Calculated properties

1. zircon lutetium orthovanadate, element: V: r2SCAN+U, harmonic root-mean-square displacement of V along one axis at 298 K by r2SCAN+U 0.065 Å